- Pd₃CuAu₄ (Cmmm): PET-OMAD-S (machine-learned potential) Hill-averaged shear modulus G_H 41.48 GPa, Hill-averaged Young's modulus 115.2 GPa, max. Γ phonon freq. (computed cell) 196.9 cm⁻¹, energy relative to the composition-weighted average of Pd₃Cu₅ and Pd₃Au₅ in their Cmmm forms -1.118 meV/atom, Poisson's ratio (Voigt–Reuss–Hill average) 0.388, longitudinal wave velocity of the polycrystalline aggregate 3.789 km s⁻¹
- Y₂Pt₆Si (R3̄m): PET-OMAD-S (machine-learned potential) Hill-averaged shear modulus G_H 62.29 GPa, Hill-averaged Young's modulus 167.5 GPa, C11 279.7 GPa, C12 126.7 GPa, C13 138.0 GPa, C33 249.3 GPa
- In₂BiTe (Cmcm): PET-OMat-S (machine-learned potential) Hill-averaged shear modulus G_H 11.75 GPa, Hill-averaged Young's modulus 31.60 GPa, Poisson's ratio (Voigt–Reuss–Hill average) 0.345, longitudinal wave velocity of the polycrystalline aggregate 2.694 km s⁻¹, isotropic aggregate V_S 1.310 km s⁻¹, Debye temperature Θ_D from the average sound velocity 134.8 K
- AlGa₃P₂Sb₂ (Pm): r2SCAN Hill-averaged shear modulus G_H 42.24 GPa, Hill-averaged Young's modulus 105.0 GPa, energy relative to the composition-weighted average of Ga₂PSb and Al₂PSb in their Pmn21 forms -14.11 meV/atom, Poisson's ratio (Voigt–Reuss–Hill average) 0.243, hardness (Vickers, empirical estimate) 6.379 GPa, longitudinal wave velocity of the polycrystalline aggregate 5.182 km s⁻¹
- AlB₃PSbAs₂ (Cm): PET-MAD-S 1.6 (machine-learned potential) Hill-averaged shear modulus G_H 73.28 GPa, Hill-averaged Young's modulus 177.6 GPa, max. Γ phonon freq. (computed cell) 661.2 cm⁻¹, energy relative to the composition-weighted average of AlB₃PAs₃ and AlB₃PSb₃ in their Pm forms -8.246 meV/atom, Poisson's ratio (Voigt–Reuss–Hill average) 0.211, hardness (Vickers, empirical estimate) 11.06 GPa
- ReO3-type scandium fluoride: r2SCAN Hill-averaged shear modulus G_H 43.65 GPa, Hill-averaged Young's modulus 114.1 GPa, Poisson's ratio (Voigt–Reuss–Hill average) 0.307, longitudinal wave velocity of the polycrystalline aggregate 7.812 km s⁻¹, isotropic aggregate V_S 4.125 km s⁻¹, Debye temperature Θ_D from the average sound velocity 539.3 K
- HfRuSi (Pnma): PET-OMAD-S (machine-learned potential) Hill-averaged shear modulus G_H 88.01 GPa, Hill-averaged Young's modulus 228.2 GPa, Poisson's ratio (Voigt–Reuss–Hill average) 0.296, longitudinal wave velocity of the polycrystalline aggregate 5.255 km s⁻¹, isotropic aggregate V_S 2.827 km s⁻¹, Debye temperature Θ_D from the average sound velocity 377.2 K
- Sc₂CF₂ MXene: PBEsol Hill-averaged shear modulus G_H 42.93 GPa, Hill-averaged Young's modulus 100.8 GPa, C11 254.9 GPa, C12 61.66 GPa, C13 22.61 GPa, C33 20.45 GPa